Calculated properties

crystal  space group  case  functional  remark  result  experiment
LaAuO$_{2}$  Pnnm, no. 58  -  DFT-HSE06  -  calculated E$_{gap}$ 3.29 eV  -
KScO$_{2}$  I$\bar{4}$2d, no. 122  -  DFT-r2SCAN  -  cell volume per atom 17.7 Å³/atom  -
CoZr$_{2}$S$_{4}$  Cm, no. 8  -  DFT-r2SCAN  -  magnetic moment 0.14 μB per atom  -
Mn4Bi3As  P-6m2  -  DFT-r2SCAN  the magnetic order is undecided  magnetic moment 0.00 μB per atom  -
Lu2HgF8  Cm  -  DFT-HSE06  -  calculated minimum direct band gap 5.53 eV; calculated E$_{gap}$ with SO coupling 5.25 eV; ρ 8.29 g/cm^3; formation energy with respect to competing phases 47 meV per atom  -
Mn$_{2}$O$_{3}$  R$\bar{3}$, no. 148  -  DFT-PBE  -  ΔH$_{f}$ -1.62 eV/atom  Mn2O3 (cubic, Ia-3): formation enthalpy = -971.1 kJ/mol (293 K)
OsP4  C2/m  no spin  DFT-r2SCAN  -  cell volume per atom 16.1 Å³/atom  -
Chevrel-phase PbMo$_{6}$Se$_{6}$S$_{2}$  -  -  DFT-r2SCAN  -  ρ 6.95 g/cm^3; E$_{coh}$ 4.52 eV/atom; total DOS at the Fermi energy 0.542 per eV per atom  -
SrHf$_{3}$O$_{6}$F$_{2}$  P2/c, no. 13  -  r2SCAN+rVV10  -  cell volume per atom 14.2 Å³/atom  -
CsNaMn$_{2}$As$_{2}$  P4/nmm, no. 129  -  r2SCAN+rVV10  -  ρ 4.75 g/cm^3; formation energy with respect to competing phases 8 meV per atom; E$_{coh}$ 3.16 eV/atom  -
Cs$_{5}$Co$_{2}$O$_{6}$(O$_{2}$)  C2/m, no. 12  -  r2SCAN+U  -  calculated minimum direct band gap 0.87 eV  -
Na$_{2}$PbP$_{4}$O$_{12}$  Cmme, no. 67  -  DFT-r2SCAN  -  magnetic moment 0.00 μB per atom  -
Na$_{3}$Nb$_{3}$O$_{6}$(BO$_{3}$)$_{2}$  Pc, no. 7  -  DFT-r2SCAN  -  ΔH$_{f}$ -2.69 eV/atom  -
BaPbF$_{6}$  R$\bar{3}$, no. 148  -  DFT-r2SCAN  -  bulk modulus B$_{0}$ 43 GPa  -
Cs2Li3I5  C2/m  -  r2SCAN+rVV10  -  calculated minimum direct band gap 4.55 eV  -
CsRbAu$_{2}$  P$\bar{6}$2m, no. 189  -  DFT-PBE  -  ΔH$_{f}$ -0.29 eV/atom  -
MnCrOCl5  P1  -  r2SCAN+rVV10  -  magnetic moment 0.00 μB per atom  -
MoB  Pnma, no. 62  -  DFT-r2SCAN  -  ρ 8.59 g/cm^3; formation energy with respect to competing phases 27 meV per atom; E$_{coh}$ 6.41 eV/atom; total DOS at the Fermi energy 0.46 per eV per atom  MoB (α, tetragonal, I41/amd): density = 8.77 g/cm³ (theoretical density)
LiBaI$_{3}$  R$\bar{3}$c, no. 167  -  DFT-HSE06  -  calculated minimum direct band gap 4.08 eV  -
Sc5Fe2Sb  I4/mcm  -  DFT-PBE  -  ρ 4.61 g/cm^3; formation energy with respect to competing phases 46 meV per atom; E$_{coh}$ 4.50 eV/atom; total DOS at the Fermi energy 0.84 per eV per atom  -
Mg$_{3}$TeS$_{2}$  Imm2, no. 44  -  DFT-HSE06  -  calculated minimum direct band gap 2.96 eV  -
Rb$_{3}$(CO$_{3}$)F  R$\bar{3}$c, no. 167  -  DFT-PBE  -  ρ 3.48 g/cm^3; formation energy with respect to competing phases 9 meV per atom; E$_{coh}$ 4.55 eV/atom  -
Pb$_{5}$(AsO$_{4}$)$_{3}$Cl  P6$_{3}$/m, no. 176  -  DFT-HSE06  -  calculated minimum direct band gap 4.48 eV  -
KAg$_{3}$Bi$_{2}$O$_{6}$  C2, no. 5  -  DFT-r2SCAN  -  calculated minimum direct band gap 1.23 eV  -